{"formula": "Ir(111), with a quarter layer of O in fcc hollows (2×2)", "case": "surface Ir atom (bonded to 9 Ir, and to F of the adsorbate; 1.3 Å below the adsorbate-free surface's top heavy atom) beside reacted HF (split into F (on Ir) and H (on O)), coverage 0.98 per nm²", "xc": "r²SCAN+rVV10", "remark": "other products may be lower", "min. Ir-Ir bond distance [angstrom]": 2.66, "largest bond length d(Ir–Ir) [angstrom]": 2.74, "Ir–F(ads) bond length [angstrom]": 2.00}